Formula  Case  Method  Wiberg bond order from Cu to the ligand's alcohol OH  Lowest Wiberg bond order from Cu to water  Highest Wiberg bond order from Cu to water
aqueous-phase [Cu(C2H6O2)(H2O)5]2+  octahedral, doublet, ligand bound by 1 alcohol OH, protonated at alcohol O and coordinated alcohol O; ligand, in any protonation state: ethylene glycol  ωB97M-V/SMD//B3LYP-D4 with no outer waters  0.07  0.07  0.19